Computed values

Q: What does r2SCAN give for Hf3RhO [Cmcm, orthorhombic]?
A: The enthalpy of formation is -1.51 eV per atom.

Task: estimate the r2SCAN result for Sr2LaAu3 [Cmmm, orthorhombic].
Answer: enthalpy of formation -0.80 eV per atom

Q: What does r2SCAN give for Ru2FeGa [P4/mmm, tetragonal]?
A: The enthalpy of formation is -0.19 eV per atom.

Task: estimate the r2SCAN result for NdIr4B4 [P42/n, tetragonal].
Answer: enthalpy of formation -0.63 eV per atom

Task: estimate the r²SCAN+rVV10 result for CsZnScS3 [Cmcm].
Answer: enthalpy of formation -1.70 eV per atom

Q: What does r2SCAN give for ScCu2Au [I4/mmm, tetragonal]?
A: The enthalpy of formation is -0.38 eV per atom.

Task: estimate the r2SCAN result for Y10RuIn3 [P63/mmc, hexagonal].
Answer: enthalpy of formation -0.42 eV per atom

Task: estimate the r2SCAN result for Zr6RhP2 [P-62m, hexagonal].
Answer: enthalpy of formation -0.94 eV per atom

Task: estimate the r²SCAN+U result for Co3O2F4 [P21, monoclinic].
Answer: enthalpy of formation -1.82 eV per atom

Task: estimate the r2SCAN result for Sc2Cr4Zn3C3 [C2/c, monoclinic].
Answer: enthalpy of formation -0.31 eV per atom

Task: estimate the r2SCAN result for ordered Ta0.5Nb0.5Fe2 [F-43m, cubic].
Answer: enthalpy of formation -0.05 eV per atom

Q: What does r²SCAN+U give for Cs2UI4F2 [C2/m, monoclinic]?
A: The enthalpy of formation is -2.21 eV per atom.

Q: What does r2SCAN give for Rb3ZrF8 [I-42m, tetragonal]?
A: The enthalpy of formation is -3.22 eV per atom.

Task: estimate the r2SCAN result for NbMn4P2 [P42/mnm].
Answer: enthalpy of formation -0.48 eV per atom

Task: estimate the r²SCAN+rVV10 result for MgFeSb6 [C2/m, monoclinic].
Answer: enthalpy of formation 0.03 eV per atom

Task: estimate the r²SCAN+rVV10 result for C12H14N2O2 [P-1, triclinic].
Answer: enthalpy of formation -0.24 eV per atom